Crystal & Space group & Method & Result \\
\hline
Ba₇Ga₂Bi & Cmc2₁ & r²SCAN+rVV10 & shear elastic modulus 8 GPa; Young's modulus 21 GPa \\
CaGe₂As₂ & R3̄m & r²SCAN+rVV10 & formation energy per atom -0.49 eV atom⁻¹ \\